DFT results

bixbyite indium(III) oxide, O self-interstitial, charge +1, spin 1/2, about C1 symmetry, nucleus: In with 6 O at 2.12 to 2.24 Å, 4.62 Å from the atom with the most spin / DFT-HSE06 (remark: the isotropic part lacks core polarization) / ¹¹⁵In isotropic hyperfine constant -6.39 MHz / ¹¹⁵In dipolar hyperfine coupling T (A∥ = A_iso + 2T) 0.17 MHz
IGZO (No. 10), Zn-site vacancy, Ga and Zn ordered in rows, charge +1, spin 1/2, about C1 symmetry, nucleus: In with 6 O at 2.15 to 2.23 Å, 4.69 Å from the atom with the most spin / r2SCAN on HSE06 geometries (remark: the state is in doubt; the isotropic part lacks core polarization) / ¹¹⁵In isotropic hyperfine constant -8.99 MHz / ¹¹⁵In dipolar hyperfine coupling T (A∥ = A_iso + 2T) 0.25 MHz